First-principles data

Formula & Symmetry & Case & Method & Frequency below which phonons contribute 50% of κ_L [cm-1] & Frequency below which phonons contribute 90% of κ_L [cm-1] \\
\hline
IrSF & R3m & for T = 600 K & r2SCAN+rVV10 & 60 & 126 \\
spinel MnCo2S4 & - & for T = 300 K & r²SCAN & 77 & 195 \\
α′-digallium trisulfide & Cc & for T = 300 K & r²SCAN & 48 & 94 \\
β-trilithium vanadate & - & for T = 600 K & r²SCAN & 93 & 230 \\
Fe2MgCu3O8 & R-3m & for T = 600 K & r2SCAN+U & 83 & 219 \\
Cr2(PO4)I & P21/c & at 300 K & r2SCAN+U & 75 & 272 \\
potassium chromite & R-3m & for T = 300 K & r2SCAN+U & 144 & 285 \\
Er2SrS4 & Pnma & for T = 600 K & r²SCAN & 40 & 105 \\